Calculated properties

ωB97M-V//ωB97X-D3(BJ) run on the gas-phase dissociation Ti(CH2Ph)Cl3 → Ti(CH2Ph)Cl2 + Cl (remark: not checked against measurements) finished: bond dissociation energy at 0 K = 3.71 eV
B2GP-PLYP-D3(BJ)//ωB97X-D3(BJ) run on gas-phase dissociation Mg(EtCp)F → Mg(EtCp) + F (remark: not checked against measurements) finished: bond dissociation energy at 0 K = 6.06 eV
PBE0-D3(BJ)//ωB97X-D3(BJ) run on gas-phase dissociation Nb(O)H(OiPr)2 → NbO(OiPr)2 + H (remark: not checked against measurements) finished: bond dissociation energy at 0 K = 3.05 eV
CCSD(T)//ωB97X-D3(BJ) run on the gas-phase dissociation Mo(NtBu)Me → Mo(NtBu) + CH3 (remark: not checked against measurements; some of this molecule's thresholds have a large triples correction; a ground state's spin is unsure; spin-contaminated) finished: bond dissociation energy at 0 K = 2.75 eV
CCSD(T)//ωB97X-D3(BJ) run on dissociation of gaseous Fe(CO)₂(NO) into Fe(CO)₂ and NO (remark: not checked against measurements; some of this molecule's thresholds have a large triples correction; spin-contaminated) finished: bond dissociation energy at 0 K = 2.03 eV
CCSD(T)//ωB97X-D3(BJ) run on gas-phase dissociation SiBr(NMe2)2 → SiBr(NMe2) + NMe2 (remark: not checked against measurements) finished: bond dissociation energy at 0 K = 1.97 eV
r2SCAN-D4//ωB97X-D3(BJ) run on the gas-phase dissociation Fe(CO)4(NMe3) → Fe(CO)3(NMe3) + CO (remark: not checked against measurements; the double hybrid and the other functionals disagree) finished: bond dissociation energy at 0 K = 1.45 eV
PBE0-D3(BJ)//ωB97X-D3(BJ) run on gas-phase PH₂(hmds) → PH₂ + hmds, hmds: bis(trimethylsilyl)amido (remark: not checked against measurements) finished: bond dissociation energy at 0 K = 3.28 eV
ωB97M-V//ωB97X-D3(BJ) run on gas-phase dissociation VH(NHMe)3 → V(NHMe)3 + H (remark: not checked against measurements) finished: bond dissociation energy at 0 K = 2.37 eV
CCSD(T)//ωB97X-D3(BJ) run on the gas-phase dissociation B(CH2SiMe3)Cl2 → BCl2 + CH2SiMe3 (remark: not checked against measurements) finished: bond dissociation energy at 0 K = 4.64 eV
CCSD(T)//ωB97X-D3(BJ) run on gas-phase dissociation Hf(OMe)4 → Hf(OMe)3 + OCH3 (remark: not checked against measurements) finished: bond dissociation energy at 0 K = 5.16 eV
B2GP-PLYP-D3(BJ)//ωB97X-D3(BJ) run on gas-phase dissociation Ni(OH)(dmap) → Ni(dmap) + OH, dmap: 1-dimethylamino-2-propoxo (remark: not checked against measurements; spin-contaminated; an electronic state is unsure) finished: bond dissociation energy at 0 K = 4.80 eV
ωB97M-V//ωB97X-D3(BJ) run on gas-phase dissociation PdCp2 → PdCp + Cp (remark: not checked against measurements; a ground state's spin is unsure; a structure keeps a stray imaginary mode) finished: bond dissociation energy at 0 K = 2.31 eV
CCSD(T)//ωB97X-D3(BJ) run on gas-phase dissociation YPhCl2 → YCl2 + Ph (remark: not checked against measurements) finished: bond dissociation energy at 0 K = 3.52 eV
PBE0-D3(BJ)//ωB97X-D3(BJ) run on dissociation of gaseous ZrCl₃(NiPr₂) into ZrCl₃ and NiPr₂ (remark: not checked against measurements) finished: bond dissociation energy at 0 K = 3.88 eV
B2GP-PLYP-D3(BJ)//ωB97X-D3(BJ) run on gas-phase dissociation Co(CO)2(NO)(SMe2) → Co(CO)2(SMe2) + NO (remark: not checked against measurements; spin-contaminated) finished: bond dissociation energy at 0 K = 1.95 eV